r2SCAN+rVV10//rev-vdW-DF2 predicts that the elementary step CH3C(CH)CH2* + * → CH3C(C)CH2* + H* on Al3Ta(110) with Al termination (remark: the same calculation in rev-vdW-DF2 missed its lab check) has a transition-state energy relative to the adsorbed reactant of 0.77 eV. RPBE//rev-vdW-DF2 predicts that conversion of the ring species cyclo[CCH(O)CHCHCHCH]* to cyclo[CCCH(O)CHCHCH]* with release of H* onto Rh(211) has a transition-state energy relative to the adsorbed reactant of 0.55 eV. RPBE//rev-vdW-DF2 gives the reaction NH2NH* → NH2N* + H* on Cu(111) a transition-state energy relative to the adsorbed reactant of 1.42 eV. rev-vdW-DF2 gives the reaction SiHI* → SiH* + I* on Si-terminated CoSi2(111) (remark: this method missed its lab check) a transition-state energy relative to the adsorbed reactant of 0.36 eV. optB88-vdW//rev-vdW-DF2 gives Al(CH3)2(a) → Al(CH3)(a) + CH3(a) at the Al-terminated RuAl(100) surface (remark: the same calculation in rev-vdW-DF2 missed its lab check) a transition-state energy relative to the adsorbed reactant of 0.55 eV. r2SCAN+rVV10//rev-vdW-DF2 gives NBN* → BN* + N* on Ru(10-15) (remark: the same calculation in rev-vdW-DF2 missed its lab check; the barrier may be too low, as DFT didn't follow the whole path) a transition-state energy relative to the adsorbed reactant of 1.17 eV. rev-vdW-DF2 gives BBB* → B2* + B* on Co/Si-terminated CoSi(100) (remark: this method missed its lab check; the surface itself rearranges; an adsorbed atom has sunk below the surface; the saddle has no imaginary mode on a rigid slab) a transition-state energy relative to the adsorbed reactant of 0.96 eV. optB88-vdW//rev-vdW-DF2 predicts that Ta(CH3)3(a) → Ta(CH3)2(a) + CH3(a) at the Si-terminated TaSi2(10-12) surface (remark: the same calculation in rev-vdW-DF2 missed its lab check; the surface itself rearranges) has a transition-state energy relative to the adsorbed reactant of 0.46 eV. rev-vdW-DF2 predicts that the reaction Mo(NH2)Cl4* → MoCl4* + NH2* on Mo/N-terminated β-Mo2N(001) (remark: this method missed its lab check) has a transition-state energy relative to the adsorbed reactant of 0.84 eV. r2SCAN+rVV10//rev-vdW-DF2 gives the elementary step CH3CHCH* → CH3CCH* + H* over the silicon-terminated (021) facet of C49-phase TiSi2 (axis convention a < c < b) (remark: the same calculation in rev-vdW-DF2 missed its lab check) a transition-state energy relative to the adsorbed reactant of 1.03 eV. RPBE//rev-vdW-DF2 gives the reaction AlCl2I* → AlCl2* + I* on Al/Sc-terminated Al3Sc(111) a transition-state energy relative to the adsorbed reactant of 0.11 eV and a transition-state level on the energy profile, with the gas-phase reactant as zero of -1.08 eV. RPBE//rev-vdW-DF2 predicts that TiCl4* ⟶ TiCl3* + Cl* at the Al-terminated (110) facet of γ-phase TiAl has a transition-state energy relative to the adsorbed reactant of 0.47 eV and a transition-state level on the energy profile, with the gas-phase reactant as zero of -0.81 eV. r2SCAN+rVV10//rev-vdW-DF2 gives the reaction PhEt* → cyclo[C(CHCH3)CHCHCHCHCH]* + H* on Mo(110) (PhEt: ethylbenzene) (remark: the same calculation in rev-vdW-DF2 missed its lab check) a transition-state energy relative to the adsorbed reactant of 0.17 eV and a transition-state level on the energy profile, with the gas-phase reactant as zero of -2.77 eV. optB88-vdW//rev-vdW-DF2 gives CNC(CH3)NCO(ads) → CH3C(N)NC(ads) + CO(ads) on Ir(111) (remark: the same calculation in rev-vdW-DF2 missed its lab check) a transition-state energy relative to the adsorbed reactant of 0.64 eV. optB88-vdW//rev-vdW-DF2 gives CH3CHC* → CH2CHC* + H* on Ni/Si-terminated NiSi(111) (remark: the same calculation in rev-vdW-DF2 missed its lab check) a transition-state energy relative to the adsorbed reactant of 1.23 eV. rev-vdW-DF2 predicts that the surface reaction H2O_ads → OH_ads + H_ads on tetragonal MoSi2(110) terminated by both Mo and Si atoms (remark: this method missed its lab check) has a transition-state energy relative to the adsorbed reactant of 0.98 eV and a transition-state level on the energy profile, with the gas-phase reactant as zero of 0.27 eV. optB88-vdW//rev-vdW-DF2 gives the reaction Ta(N(CH3)2)5(NH2)* → Ta(N(CH3)2)5(NH)* + H* on N-terminated ε-TaN(10-11) (remark: the same calculation in rev-vdW-DF2 missed its lab check) a transition-state energy relative to the adsorbed reactant of 0.87 eV. optB88-vdW//rev-vdW-DF2 gives the elementary step AlBr2Cl* + * → AlBr2* + Cl* on Al3Ti(110) with Al termination (remark: the same calculation in rev-vdW-DF2 missed its lab check) a transition-state energy relative to the adsorbed reactant of 0.20 eV and a transition-state level on the energy profile, with the gas-phase reactant as zero of -1.94 eV. RPBE//rev-vdW-DF2 predicts that the reaction NiO* → Ni* + O* on Ni(111) (remark: the saddle has no imaginary mode on a rigid slab) has a transition-state energy relative to the adsorbed reactant of 0.07 eV. r2SCAN+rVV10//rev-vdW-DF2 predicts that the reaction CH2OH* → HCHO* + H* on Al/Ir-terminated IrAl(110) (remark: the same calculation in rev-vdW-DF2 missed its lab check) has a transition-state energy relative to the adsorbed reactant of 0.50 eV. r2SCAN+rVV10//rev-vdW-DF2 predicts that Ti(HI)(NH)I(a) → Ti(NH)I(a) + HI(a), TiN(100), N/Ti termination (remark: the same calculation in rev-vdW-DF2 missed its lab check; the top lies below the separated reactants or products) has a transition-state energy relative to the adsorbed reactant of 0.20 eV. RPBE//rev-vdW-DF2 predicts that the reaction CH3NH2* → CH3* + NH2* on Si-terminated Mo3Si(110) has a transition-state energy relative to the adsorbed reactant of 2.19 eV and a transition-state level on the energy profile, with the gas-phase reactant as zero of 1.57 eV. optB88-vdW//rev-vdW-DF2 gives the surface reaction CH3C(O)CHC(CH2)O* → CH3C(O)CHCCH2* + O* on the Si-terminated PtSi(011) surface (axes b < a < c) (remark: the same calculation in rev-vdW-DF2 missed its lab check) a transition-state energy relative to the adsorbed reactant of 1.33 eV. rev-vdW-DF2 predicts that the reaction Ni(CH2CHCH)(Cp)* → Ni(Cp)* + CH2CHCH* on Si-terminated NiSi2(111) (remark: this method missed its lab check; DFT didn't follow the whole path) has a transition-state energy relative to the adsorbed reactant of 0.17 eV.